[DFT (r2SCAN)] Cu3BeSe4 in I-42m, #121: net magnetization = 0.00 μB/atom
[vdW-DF3-opt2] Bi2TeS2 in R3m, #160: net magnetization = 0.00 μB/atom
[r²SCAN+rVV10] CaZnSn in P63/mmc, #194: net magnetization = 0.00 μB/atom
[DFT (r2SCAN)] Zr3CuS in Cmcm, #63: net magnetization = 0.00 μB/atom
[hybrid DFT (HSE06)] Ba24TiSn7O40 in I-4m2, #119: net magnetization = 0.00 μB/atom
[DFT (r2SCAN)] Mg2Rh3Si in P4132, #213: net magnetization = 0.00 μB/atom
[r²SCANh] Sn7WO16 in Immm, #71 (remark: the magnetic order is undecided): net magnetization = 0.00 μB/atom
[r²SCAN+rVV10] CaPb2 in C2/m, #12: net magnetization = 0.00 μB/atom
[DFT (r2SCAN)] SrLa2Co3O9 in P-1: net magnetization = 0.47 μB/atom
[DFT (r2SCAN)] spinel magnesium scandium selenide: net magnetization = 0.00 μB/atom
[DFT (r2SCAN)] Ba3HfTa4O15 in Pc, #7: net magnetization = 0.00 μB/atom
[r²SCAN+rVV10] RbErS2 in R-3m, #166 (remark: 4f moments left out): net magnetization = 0.00 μB/atom
[DFT (r2SCAN)] zinc aluminum selenide in I-4, #82: net magnetization = 0.00 μB/atom
[r²SCAN+rVV10] (H3O)4HfRuF12 in P-1, #2 (remark: the magnetic order is undecided): net magnetization = 0.07 μB/atom
[revTPSS] Nd3Zn4Si4 in Immm, #71 (remark: 4f moments left out): net magnetization = 0.00 μB/atom
[DFT (r2SCAN)] SrPt6B4 in P-3m1: net magnetization = 0.00 μB/atom
[DFT (r2SCAN)] DyTiO3Cl in C2/m, #12 (remark: 4f moments left out): net magnetization = 0.00 μB/atom
[HSE06+D3] Sc15In16TiS48 in P1 (remark: the magnetic order is undecided): net magnetization = 0.01 μB/atom
[DFT (r2SCAN)] Sc2ZrOs2Cd in P4/mmm: net magnetization = 0.00 μB/atom
[DFT (r2SCAN)] Pb8ScIn15O40 in Cm: net magnetization = 0.00 μB/atom
[r²SCAN+rVV10] cubic antiperovskite Sr3AsN: net magnetization = 0.00 μB/atom
[hybrid DFT (HSE06)] Gd2ZrO5 in Cmcm, #63: net magnetization = 0.00 μB/atom
[r²SCAN+rVV10] Sr(N3)2 in P21/m: net magnetization = 0.00 μB/atom
[DFT (r2SCAN)] Fe14GaGe in P4/mmm, #123: net magnetization = 2.33 μB/atom
[r²SCAN+U] Fe4(P4O13)(PO4)(P2O7) in P-1, #2 (remark: the magnetic order is undecided): net magnetization = 0.14 μB/atom
[r²SCAN+rVV10] LaGaTe2 in Cmcm, #63: net magnetization = 0.00 μB/atom
[DFT (r2SCAN)] AuCr7N16 in Amm2: net magnetization = 0.09 μB/atom
[r²SCANh] NaInSn2 in P212121, #19: net magnetization = 0.00 μB/atom
[r²SCAN+rVV10] scheelite-type CaMoO4 in I41/a: net magnetization = 0.00 μB/atom
[hybrid DFT (HSE06)] Na4Bi2O5 in P-1, #2: net magnetization = 0.00 μB/atom
[hybrid DFT (HSE06)] fresnoite-type Sr2TiSi2O8: net magnetization = 0.00 μB/atom
[r²SCANh] HoZn16Hf7O32 in C2/m, #12 (remark: 4f moments left out): net magnetization = 0.00 μB/atom